First-principles data

We ran DFT-r2SCAN on LaRh₃Bi₂ in No. 11 and found that its DOS at the Fermi level is 0.58 per eV per atom.

When Ba2PtAs2 in C2/m is calculated with r²SCAN+rVV10, the DOS at the Fermi level is 0.40 per eV per atom.

When Ba₃PdIn₃ in No. 12 is calculated with DFT-r2SCAN, the DOS at the Fermi level is 0.75 per eV per atom.

When YZr4Rh5 in P4/mmm is calculated with DFT-r2SCAN, the DOS at the Fermi level is 0.72 per eV per atom.